crystal  system  theory  remark  ¹⁷O QCC (C_Q) [MHz]
amorphous InGaZnO4  O atom (bonded to 1 In, 1 Ga and 2 Zn at 1.87 to 2.43 Å), defect-free, quenched sample 8  HSE06 on r2SCAN geometries  such values missed their lab check; a learned potential made the glass  -3.45